DFT (r2SCAN) run on Sn3S2Te (P-3m1) finished: density = 5.635 g cm⁻³, avg. NN distance r_NN = 2.979 Å, unit cell dimension a = 4.245 Å, c lattice constant = 20.69 Å, average distance from the Sn site to its 6 nearest neighbors = 3.000 Å
DFT-PBEsol run on Be₅Fe (F-43m, No. 216), [001] axis strained uniaxially by -3% finished: density = 3.507 g cm⁻³, avg. NN distance r_NN = 2.125 Å, shortest Be nearest-neighbour distance = 2.015 Å, largest Be–ligand distance in the first coordination shell = 2.495 Å, mean strain normal to the load axis = 0.730 % [lab value: unstrained Be5Fe (phase not stated): density 3.289 g/cm³ (X-ray density)]
DFT (r2SCAN) run on MgNi2Al (P63/mmc) finished: density = 5.078 g cm⁻³, avg. NN distance r_NN = 2.445 Å, unit cell dimension a = 4.039 Å, c lattice constant = 7.809 Å, d_min(Ni–any atom) = 2.408 Å
DFT (r2SCAN) run on In2Al5As6P (R3m) finished: density = 4.175 g cm⁻³, avg. NN distance r_NN = 2.458 Å, unit cell dimension a = 4.079 Å, c lattice constant = 70.00 Å, average distance from the P site to its 4 nearest neighbors = 2.482 Å
DFT (r2SCAN) run on InGa₆N₇ (R3m, No. 160) finished: density = 6.235 g cm⁻³, avg. NN distance r_NN = 1.955 Å, unit cell dimension a = 3.232 Å, c lattice constant = 55.74 Å, average distance from the N site to its 4 nearest neighbors = 1.985 Å
r2SCAN+rVV10 run on GeSnO₂Br₂ (P4mm, No. 99) finished: density = 5.863 g cm⁻³, avg. NN distance r_NN = 2.435 Å, unit cell dimension a = 3.643 Å, c lattice constant = 8.179 Å, average distance from the Ge site to its 4 nearest neighbors = 2.148 Å
hybrid DFT (HSE06) run on AlInS₂ (R3m, No. 160) finished: density = 4.259 g cm⁻³, avg. NN distance r_NN = 2.605 Å, unit cell dimension a = 3.527 Å, c lattice constant = 22.36 Å, average distance from the Al site to its 6 nearest neighbors = 2.423 Å
DFT (r2SCAN) run on Ta₇Ni₆ (R-3m, No. 166) finished: density = 14.47 g cm⁻³, avg. NN distance r_NN = 2.558 Å, unit cell dimension a = 4.900 Å, c lattice constant = 26.81 Å, average distance from the Ni site to its 12 nearest neighbors = 2.670 Å
DFT (r2SCAN) run on CoBiO3 (Pm-3m) finished: density = 9.847 g cm⁻³, avg. NN distance r_NN = 2.037 Å, unit cell dimension a = 3.763 Å, average distance from the Co site to its 6 nearest neighbors = 1.881 Å
DFT (r2SCAN) run on VRu3 (I4/mmm) finished: density = 10.87 g cm⁻³, avg. NN distance r_NN = 2.661 Å, unit cell dimension a = 3.763 Å, c lattice constant = 7.641 Å, average distance from the Ru site to its 12 nearest neighbors = 2.674 Å
DFT (r2SCAN) run on NbWMn2 (Pm-3m) finished: density = 11.74 g cm⁻³, avg. NN distance r_NN = 2.591 Å, unit cell dimension a = 6.026 Å
DFT (r2SCAN) run on Hf₂Zr₂RuRh₃ (P1, No. 1) finished: density = 11.12 g cm⁻³, avg. NN distance r_NN = 2.687 Å, unit cell dimension a = 5.491 Å, unit cell dimension b = 5.492 Å, c lattice constant = 9.974 Å
DFT-PBEsol run on GdSc₂ZnN (P4/mmm, No. 123) finished: density = 5.948 g cm⁻³, avg. NN distance r_NN = 2.410 Å, unit cell dimension a = 4.387 Å, c lattice constant = 4.737 Å, average distance from the Gd site to its 2 nearest neighbors = 2.368 Å
DFT (r2SCAN) run on Ta₄CoNi (Cccm, No. 66) finished: density = 15.12 g cm⁻³, avg. NN distance r_NN = 2.557 Å, unit cell dimension a = 4.907 Å, unit cell dimension b = 8.689 Å, c lattice constant = 8.671 Å
r2SCAN+rVV10 run on Ta₂AgTe₄ (P3m1, No. 156) finished: density = 8.955 g cm⁻³, avg. NN distance r_NN = 2.758 Å, unit cell dimension a = 3.731 Å, c lattice constant = 15.08 Å, average distance from the Ta site to its 6 nearest neighbors = 2.794 Å
DFT (r2SCAN) run on BaPdGa (P21/c) finished: density = 6.336 g cm⁻³, avg. NN distance r_NN = 2.676 Å, unit cell dimension a = 6.747 Å, unit cell dimension b = 6.956 Å, c lattice constant = 8.210 Å, lattice angle β of the conventional cell = 121.5 deg
DFT-PBEsol run on L21 TaCo₂Al, under biaxial strain of -1% in the (001) plane finished: density = 10.64 g cm⁻³, avg. NN distance r_NN = 2.547 Å, shortest Co nearest-neighbour distance = 2.547 Å, largest Co–ligand distance in the first coordination shell = 2.547 Å, strain along the (001) plane normal = 1.099 %
hybrid DFT (HSE06) run on Mg₄CdHgS₆ (P1, No. 1) finished: density = 3.534 g cm⁻³, avg. NN distance r_NN = 2.464 Å, unit cell dimension a = 7.022 Å, unit cell dimension b = 7.023 Å, c lattice constant = 7.034 Å, average distance from the S site to its 4 nearest neighbors = 2.485 Å
DFT-PBEsol run on Mo₄GaTe₄Se₄ (F-43m, No. 216), under biaxial strain of +0.75% in the (001) plane finished: density = 7.114 g cm⁻³, avg. NN distance r_NN = 2.501 Å, shortest Te nearest-neighbour distance = 2.545 Å, largest Te–ligand distance in the first coordination shell = 2.545 Å, strain along the (001) plane normal = -0.874 %
DFT (r2SCAN) run on Sr₂MgHg₃ (Cm, No. 8) finished: density = 7.762 g cm⁻³, avg. NN distance r_NN = 3.058 Å, unit cell dimension a = 11.63 Å, unit cell dimension b = 5.032 Å, c lattice constant = 7.967 Å, lattice angle β of the conventional cell = 132.7 deg
DFT-PBEsol run on Ca₃MgGe₄O₁₂ (Pm, No. 6) finished: density = 5.117 g cm⁻³, avg. NN distance r_NN = 1.972 Å, unit cell dimension a = 5.196 Å, unit cell dimension b = 7.422 Å, c lattice constant = 5.277 Å, lattice angle β of the conventional cell = 90.22 deg
DFT (r2SCAN) run on BaPbCoGe2 (I4mm) finished: density = 8.094 g cm⁻³, avg. NN distance r_NN = 2.666 Å, unit cell dimension a = 4.625 Å, c lattice constant = 10.53 Å, average distance from the Co site to its 5 nearest neighbors = 2.475 Å
DFT (r2SCAN) run on ScBiS₃ (P-1, No. 2), ordering with P-1 symmetry, 58% of pairs unlike finished: density = 4.635 g cm⁻³, avg. NN distance r_NN = 2.583 Å, unit cell dimension a = 7.693 Å, unit cell dimension b = 7.861 Å, c lattice constant = 10.35 Å
DFT (r2SCAN) run on Cs4NiO4 (C2/m) finished: density = 5.146 g cm⁻³, avg. NN distance r_NN = 2.323 Å, unit cell dimension a = 10.26 Å, unit cell dimension b = 6.639 Å, c lattice constant = 6.558 Å, lattice angle β of the conventional cell = 109.0 deg
DFT (r2SCAN) run on AuCrTe₂ (Cm, No. 8) (remark: not the ground state) finished: density = 8.031 g cm⁻³, avg. NN distance r_NN = 2.700 Å, unit cell dimension a = 7.150 Å, unit cell dimension b = 4.172 Å, c lattice constant = 7.384 Å, lattice angle β of the conventional cell = 108.8 deg
DFT (r2SCAN) run on TiV₂Mn (Fm-3m, No. 225) (remark: doubtful: a missing or small moment may come from starting with too little spin, or none) finished: density = 6.531 g cm⁻³, avg. NN distance r_NN = 2.566 Å, unit cell dimension a = 5.927 Å, average distance from the Mn site to its 8 nearest neighbors = 2.566 Å
DFT-PBEsol run on NpGa3 (P4/mmm) (remark: not the ground state) finished: density = 10.05 g cm⁻³, avg. NN distance r_NN = 2.957 Å, unit cell dimension a = 4.182 Å, c lattice constant = 4.218 Å, average distance from the Ga site to its 12 nearest neighbors = 2.965 Å
hybrid DFT (HSE06) run on ScAgSe₂ (P2₁2₁2₁, No. 19) finished: density = 5.751 g cm⁻³, avg. NN distance r_NN = 2.701 Å, unit cell dimension a = 3.999 Å, unit cell dimension b = 6.803 Å, c lattice constant = 13.19 Å, d_min(Ag–any atom) = 2.705 Å [lab value: density 5.33 g/cm³ (orthorhombic, AgErSe2 type, X-ray density)]
r2SCAN+rVV10 run on Zr2TiS6 (P-31c) finished: density = 3.605 g cm⁻³, avg. NN distance r_NN = 2.473 Å, unit cell dimension a = 6.223 Å, c lattice constant = 11.61 Å
DFT (r2SCAN) run on ZnCuHf₂O₆ (R3, No. 146) finished: density = 8.472 g cm⁻³, unit cell dimension a = 5.319 Å
hybrid DFT (HSE06) run on Cs₄RbKAs₂ (P-6m2, No. 187) finished: density = 3.634 g cm⁻³, avg. NN distance r_NN = 3.674 Å, unit cell dimension a = 6.075 Å, c lattice constant = 11.53 Å, average distance from the As site to its 11 nearest neighbors = 3.836 Å
DFT-PBEsol run on K₂AuLiTe₂ (C2/m, No. 12) finished: density = 4.114 g cm⁻³, avg. NN distance r_NN = 2.904 Å, unit cell dimension a = 16.43 Å, unit cell dimension b = 5.071 Å, c lattice constant = 5.219 Å, lattice angle β of the conventional cell = 93.80 deg